FePt4Zn (P4/mmm), -4.5% biaxial strain in the (001) plane by DFT-r2SCAN → DOS within ~0.2 eV of E$_F$ 0.469 states/eV per atom, spin polarization P close to the Fermi level -22.93 %, maximum atom-resolved spin moment 3.276 μB, orbital magnetic moment of the most magnetic element 0.048 μB, strain energy E$_s$ 61.03 meV atom⁻¹, mean in-plane stress (negative in compression) -16.93 GPa
orthorhombic Zn$_5$CuSiO$_8$ (Immm, No. 71) by HSE06+BSE → exciton binding energy (lowest direct state) 2.461 eV
PuSn3 (Pm-3m) by DFT-r2SCAN (remark: not the ground state) → DOS within ~0.2 eV of E$_F$ 0.980 states/eV per atom, avg. Fermi velocity v$_F$ 3.272 10⁵ m/s, spin polarization P close to the Fermi level 55.34 %, maximum atom-resolved spin moment 5.205 μB
orthorhombic ordered Mg$_{1.5}$Zn$_{0.5}$Au (Cmmm, No. 65), -3% uniaxial strain along [010] by DFT-PBEsol (remark: doubtful: the k-mesh, or the interpolation on it, may be too coarse) → DOS within ~0.2 eV of E$_F$ 0.265 states/eV per atom